Calculated properties

WNbS₂Se₂ in P6̄m2, No. 187 by SevenNet-l3i5 (machine-learned potential) (remark: doubtful: it includes the strain energy of another functional's geometry) => formation enthalpy -0.8 eV atom⁻¹
Nb₃Mo₄ intermetallic in R3̄m, No. 166 by PET-OMAD-S (machine-learned potential) => formation enthalpy -0.1 eV atom⁻¹
tantalum vanadium carbide TaV₂C₂ in R3̄m, No. 166 by MACE-MPA-0 (machine-learned potential) => formation enthalpy -0.6 eV atom⁻¹
Hf₃Zr₃As₃P₂N in Cm, No. 8 by r2SCAN+SOC => formation enthalpy -1.4 eV atom⁻¹
Mg2Au4Se5S3 in P1 by optPBE-vdW (remark: doubtful: it includes the strain energy of another functional's geometry) => formation enthalpy -0.4 eV atom⁻¹
YAlO₂S in P4mm, No. 99 by DFT (PBEsol) => formation enthalpy -2.9 eV atom⁻¹
Hg₅SSe₃Te in Imm2, No. 44 by DFT (PBEsol) => formation enthalpy -0.2 eV atom⁻¹
La3ZnCdSn2 in Imm2 by DFT (r2SCAN) => formation enthalpy -0.7 eV atom⁻¹
W₂RhAl intermetallic in I4/mmm, No. 139 by MACE-MPA-0 (machine-learned potential) => formation enthalpy -0.2 eV atom⁻¹
yttrium copper telluride YCu₅Te in P4/mmm, No. 123 by vdW-DF3-opt2 => formation enthalpy 0.1 eV atom⁻¹
GaAl₂As₂Bi in Cm, No. 8 by DFT (r2SCAN) => formation enthalpy -0.3 eV atom⁻¹
NiCuAs2 in P-3m1 by PET-OMat-S (machine-learned potential) => formation enthalpy -0.1 eV atom⁻¹
La₂LiCuZn₄ intermetallic in Amm2, No. 38 by DFT (r2SCAN) => formation enthalpy -0.3 eV atom⁻¹
calcium yttrium copper sulfide CaYCuS₃ in C2/m, No. 12 by hybrid DFT (HSE06) => formation enthalpy -1.8 eV atom⁻¹
Mg₂NiCu₃ intermetallic in R3̄m, No. 166 by hybrid DFT (HSE06) => formation enthalpy -0.1 eV atom⁻¹
SrCa3Rh6Mg2 in R3m by DFT (PBEsol) => formation enthalpy -0.3 eV atom⁻¹